SiHCl₃ on Ir(111) precovered with 0.25 ML O in fcc sites, (2×2) cell, molecularly adsorbed at 0.98 per nm²
functional: r2SCAN+rVV10
remark: partly dissociated, with a bond stretched by over 18%; at best metastable, as a reacted form is lower in r2SCAN+rVV10
net Bader charge on the adsorbate: 0.30 e
work function change on adsorption: 0.12 eV

acac adsorbed on Cu(111), acac: acetylacetonate
functional: rev-vdW-DF2
net Bader charge on the adsorbate: -0.70 e
work function change on adsorption (one adsorbate per 0.9 nm²): -1.03 eV
highest harmonic wavenumber of the adsorbate: 3106 cm-1

Pt(MeCp)Me3 adsorbed on bare α-Al2O3(0001), coverage 0.73 per nm², intact
functional: r2SCAN+rVV10
net Bader charge on the adsorbate: 0.03 e
vacuum level shift on adsorption: -0.43 eV

Ni(CH3N(CH3)CH2CHN(CH3)CH3) adsorbed on Ni/Si-terminated NiSi(010) (axes b < a < c)
functional: rev-vdW-DF2
net Bader charge on the adsorbate: -0.51 e
work function change on adsorption (one adsorbate per 1.16 nm²): -1.31 eV
highest harmonic wavenumber of the adsorbate: 3048 cm-1